DFT results

Calculations on the reaction Ru(cymene)* → Ru* + cymene* on Ru(0001) (cymene: p-cymene) with rev-vdW-DF2 (remark: this method puts whole depositions too far uphill) yield a reaction energy (each species adsorbed separately) of -0.30 eV.

Calculations on CH3CCH2* → CH3CCH* + H* on Mo(110) with RPBE//rev-vdW-DF2 (remark: not checked against measurements) yield a reaction energy (each species adsorbed separately) of -1.21 eV.